## amorphous HfO2 capacitor with W(110) electrodes and 6.2 excess O atoms per nm², added N atom (bonded to 3 W at 2.00 to 2.16 Å and 1 Hf at 2.10 Å; 1.3 Å outside the electrode's outer plane) at N on O's site (1.3 Å outside the electrode's outer plane) in a stack
DFT (r2SCAN) results
remark: one small model of the interface; the stack has a lower, rebuilt form
Bader charge of N (ground state): -1.55 e

## amorphous gallium zinc oxide with an atomic Ga:Zn ratio of 5:1, O atom (bonded to 2 Ga and 1 Zn; 3.75 Å from the defect) at an O vacancy (charge 0; the missing O was bonded to 3 Ga; nearest metals Ga at 1.5 Å, Ga at 1.8 Å, Ga at 2.4 Å, Zn at 3.2 Å and Ga at 3.5 Å)
HSE06 on r2SCAN geometries results
remark: such values missed their lab check; a learned potential made the glass
quadrupole coupling C_Q of ¹⁷O: 6.55 MHz

## amorphous HfO2 with 6.7 F per nm², Ru atom (bonded to 10 C) of intact adsorbed Ru(EtCp)2, coverage 0.84 per nm²
r2SCAN+rVV10 results
remark: one small patch, and a learned potential made the glass; the surface is metastable, as it has a lower form
shortest bond length Ru-C: 2.14 Å
longest bond length Ru-C: 2.21 Å
height above the adsorbate-free surface's top heavy atom: 0.8 Å

## aqueous [Co(C2H3N3)2(H2O)4]³⁺, octahedral, singlet, ligand bound by 2 ring N, protonated at ring N ×2; ligand, in any protonation state: 1,2,4-triazole
ωB97M-V/SMD//B3LYP-D4 with no outer waters results
HOMO energy: -11.084 eV
LUMO energy (may be a diffuse state): -1.059 eV
continuum solvation energy: -1638.0 kJ/mol
dipole moment (about the center of mass): 2.63 D

## CoCl2(10-14), ligand transfer Cl* + CF3COOH → CF3COO* + HCl, which hands CF3COO to a top Co atom (originally bonded to 5 Cl), 1.49 nm² cell
transition-state theory on RPBE//r2SCAN+rVV10 results
remark: r2SCAN+rVV10 missed its lab check on barriers; a lower path may exist
log10 of the rate of crossing the barrier in s⁻¹ (from the gas at 1 Torr, per free site, 150 °C): -10.4
log10 of the rate of crossing the barrier in s⁻¹ (from the gas at 1 Torr, per free site, 250 °C): -8.5
log10 of the rate of crossing the barrier in s⁻¹ (from the gas at 1 Torr, per free site, 350 °C): -7.1
log10 of the rate constant of crossing the barrier in s⁻¹ (from the adsorbed state, 150 °C): 1.2

## amorphous indium gallium zinc oxide with an atomic ratio of In:Ga:Zn = 1:1:4, O atom (bonded to 2 Ga and 2 Zn; to 2 Ga and 1 Zn without the defect; 3.47 Å from the defect) at an O vacancy (charge +2; the missing O was bonded to 4 Zn; nearest metals Zn at 1.9 Å, Zn at 2.0 Å, Zn at 2.2 Å, Zn at 2.5 Å and Zn at 3.4 Å)
DFT (r2SCAN) results
remark: not checked against measurements; a learned potential made the glass; includes a lasting rearrangement of the glass; without the cell's charged background, about 0.2 eV higher per unit of positive charge; with the core hole its sign may differ
initial-state O 1s binding-energy shift (relative to its element's mean in the defect-free film): 0.50 eV
initial-state O 1s binding-energy shift (relative to the same atom without the defect): 0.12 eV

## Rh at the Σ17 (530)[001] symmetric tilt grain boundary in bcc Mo, substituting for Mo 2.6 Å from the boundary plane, one solute atom per 0.87 nm²
DFT (r2SCAN) results
remark: this method missed its lab check
segregation energy from a substitutional site in bulk Mo (negative if bound): -0.48 eV

## amorphous Ga2O3, O atom (bonded to 3 Ga; 1.97 Å from the defect) at an O vacancy (charge +2; the missing O was bonded to 4 Ga; nearest metals Ga at 2.1 Å, Ga at 2.1 Å, Ga at 2.3 Å, Ga at 2.4 Å and Ga at 3.1 Å)
LAK on r2SCAN geometries results
remark: such values missed their lab check; a learned potential made the glass
quadrupole coupling C_Q of ¹⁷O: 5.14 MHz

## 4H-silicon carbide, S substituting for C next to Be substituting for Si, charge-state-specific ground-state geometry
HSEsol results
remark: not checked against measurements
lowest principal value of the elastic dipole (positive if it expands the crystal) (charge 0): 8.9 eV
middle principal value of the elastic dipole (positive if it expands the crystal) (charge 0): 9.7 eV
highest principal value of the elastic dipole (positive if it expands the crystal) (charge 0): 9.8 eV

## In5 cluster on Ag(111), minimum-energy surface-parallel geometry
r2SCAN+rVV10 results
shortest In-In distance within the cluster: 3.00 Å
shortest distance to a surface Ag atom: 2.80 Å
net Bader charge on the cluster: 0.92 e
net Hirshfeld spin moment on the cluster: 0.0 μB
adhesion energy against the free cluster frozen in this shape (positive if bound): 6.93 eV

## InGaZnO4 (R3m) with Nb on 6.25% of the In sites (7.7×10²⁰ cm⁻³), crystal with Ga and Zn in separate layers, periodic array of neutral dopants, at the undoped r2SCAN lattice, site symmetry 3m, no spin-orbit coupling
TASK on r2SCAN geometries results
remark: not checked against measurements; another form is close in energy, and other methods may prefer it; dopant states pin the Fermi level, so the carrier count is an estimate
mean energy of the second-lowest minority-spin Nb d level in the conduction band (above the valence band edge): 5.12 eV
bottom of the second-lowest minority-spin Nb d level in the conduction band (above the valence band edge): 5.01 eV
top of the second-lowest minority-spin Nb d level in the conduction band (above the valence band edge): 5.49 eV
filling of the second-lowest minority-spin Nb d level in the conduction band: 0.0 %
share on Nb of the second-lowest minority-spin Nb d level in the conduction band: 58 %

## third transition state in the aqueous cleavage of the Si-Si bond of Si(OH)3-SiH2SiH3 (a cluster model of silicon) by F⁻, 3 further explicit waters, etchant at 1 mol/L, associative path; at this point: H transfer
ωB97M-V/SMD//B3LYP-D4 results
intrinsic atomic orbital charge on the central Si: 1.96 e
intrinsic atomic orbital charge on the leaving Si: -0.14 e